Calculations on thallium mercury fluoride (TlHg4F5) (space group No. 129) with r2SCAN+rVV10 yield a formation enthalpy of -1.47 eV/atom. With r2SCAN+D4, we obtain for Hg5O2I2 (space group No. 2) a formation enthalpy of -0.28 eV/atom. Calculations on ThPO3F3 (space group No. 7) with r²SCAN yield a formation enthalpy of -3.46 eV/atom. With r²SCAN, we obtain for beryllium cobalt oxide (BeCoO3) (space group No. 160) a formation enthalpy of -1.73 eV/atom.